Computed values

crystal; system; functional; remark; result
m-HfO₂ (110) slab in vacuum (P21/c, 8 cation layers); with 5 H2O taken up on each face per 38 Å² cell; r2SCAN+rVV10; not checked against measurements; "average bond length d_avg in cation layer 1 from the surface (mean of both sides of the slab) 2.118 Å; average bond length d_avg in cation layer 2 from the surface (mean of both sides of the slab) 2.123 Å; average bond length d_avg in cation layer 3 from the surface (mean of both sides of the slab) 2.126 Å; average bond length d_avg in cation layer 4 from the surface (mean of both sides of the slab) 2.126 Å"
unsupported (011) nanosheet comprising 8 cationic layers of orthorhombic Pca21-ZrO₂; polar axis c, with 1 HCl taken up on each face per 38 Å² cell; r2SCAN+rVV10; "not checked against measurements; it may have no barrier to the lower form; only metastable"; "mean cation–anion bond length in cation layer 1 (numbered from the positively polarized face) 2.140 Å; mean cation–anion bond length in cation layer 2 (numbered from the positively polarized face) 2.156 Å; mean cation–anion bond length in cation layer 3 (numbered from the positively polarized face) 2.126 Å; mean cation–anion bond length in cation layer 4 (numbered from the positively polarized face) 2.133 Å; mean cation–anion bond length in cation layer 5 (numbered from the positively polarized face) 2.129 Å; mean cation–anion bond length in cation layer 6 (numbered from the positively polarized face) 2.134 Å"
m-Hf₀.₅Zr₀.₅O₂ (111) slab in vacuum (P21/c, 10 cation layers); Hf and Zr in alternate planes, bare; r2SCAN+rVV10; not checked against measurements; "⟨d_bond⟩ in cation layer 1 from the higher-E_vac face 2.106 Å; ⟨d_bond⟩ in cation layer 2 from the higher-E_vac face 2.131 Å; ⟨d_bond⟩ in cation layer 3 from the higher-E_vac face 2.133 Å; ⟨d_bond⟩ in cation layer 4 from the higher-E_vac face 2.134 Å; ⟨d_bond⟩ in cation layer 5 from the higher-E_vac face 2.134 Å; ⟨d_bond⟩ in cation layer 6 from the higher-E_vac face 2.134 Å"